DFT results

Within r2SCAN meta-GGA, Mg₇Sc₇PSe₁₃ (R3) is found to have a density of states within about 0.4 eV of the Fermi level of 0.502 states/eV per atom.
A neutral As vacancy (V_As) (site 3 of 3) in La₂Ni₃AuAs₄ (P4̄m2) (40-atom host supercell) was studied in r2SCAN meta-GGA, where its density of states within about 0.4 eV of the Fermi level equals 0.456 states/eV per atom.
Within HSE06 hybrid DFT, Ta₁₂V (R3̄m) is found to have a density of states within about 0.4 eV of the Fermi level of 0.628 states/eV per atom.
As substituting for N (next to 3 Ta and 2 Y) in YTa2N4 (Cmcm) (1 in 24) was studied in OFR2, where its density of states within about 0.4 eV of the Fermi level equals 0.180 states/eV per atom.
Within r2SCAN+rVV10, Mg₃Au₂In (Pmc2₁) is found to have a density of states within about 0.4 eV of the Fermi level of 0.270 states/eV per atom.
Bi substituting for Ru in Sr2TiRuO6 (Fm-3m) (1 in 4) was studied in r2SCAN meta-GGA, where its density of states within about 0.4 eV of the Fermi level equals 0.149 states/eV per atom, its spin polarisation near the Fermi level equals -83.18 %, its net spin moment of the cell equals 6.999 μB and its largest spin moment on one atom equals 1.385 μB.
Within r2SCAN+SOC, a Cd dopant on a Mg site (Cd_Mg) (next to 3 Ag, 4 Au, 6 Mg and 1 Rh) in Mg₄RhAu₂Ag (R3̄m) (1 out of 16) is found to have a density of states within about 0.4 eV of the Fermi level of 0.316 states/eV per atom.
Within HSE06 hybrid DFT, an O dopant on a B site (O_B) (6-fold site) in Ru₂B₃ (P6₃/mmc) (1 out of 24) is found to have a density of states within about 0.4 eV of the Fermi level of 0.241 states/eV per atom.
A neutral N interstitial (Nᵢ) in CaCr₂B₆ (Immm) (27-atom host supercell) was studied in HSE06 hybrid DFT, where its density of states within about 0.4 eV of the Fermi level equals 0.312 states/eV per atom.
A15 Ti₃Ir (Pm3̄n) was studied in HSE06 hybrid DFT, where its density of states within about 0.4 eV of the Fermi level equals 0.891 states/eV per atom.
Within r2SCAN meta-GGA, Ti3Ir2NiGa3 (P-62m) is found to have a density of states within about 0.4 eV of the Fermi level of 0.355 states/eV per atom, a shear modulus (Hill average) of 96.36 GPa, a Young's modulus (Hill average) of 247.0 GPa, an elastic constant C11 of 326.9 GPa, an elastic constant C12 of 143.4 GPa and an elastic constant C13 of 121.3 GPa.
A Zr dopant on a Ta site (Zr_Ta) in TiTaMo₂ (P4/mmm) (1 out of 8) was studied in r2SCAN+SOC, where its density of states within about 0.4 eV of the Fermi level equals 1.207 states/eV per atom.
A Ge dopant on a Si site (Ge_Si) in CoAl₆Si₂ (P6̄2m) (dopant: Ge, 25%) was studied in TASK, where its density of states within about 0.4 eV of the Fermi level equals 0.198 states/eV per atom.
Within MS-PBEl, LaBiFe₂O₆ (R32) is found to have a density of states within about 0.4 eV of the Fermi level of 0.258 states/eV per atom, a spin polarisation near the Fermi level of -38.69 % and a largest spin moment on one atom of 4.086 μB.
Within r2SCAN+rVV10, a Zn dopant on an Al site (Zn_Al) in Sr₃Ga₂Al₂ (C2/m) (1 out of 8) is found to have a density of states within about 0.4 eV of the Fermi level of 0.602 states/eV per atom.
Zr₂CoGa₃ (P6₃/mmc) was studied in vdW-DF-cx, where its density of states within about 0.4 eV of the Fermi level equals 0.946 states/eV per atom.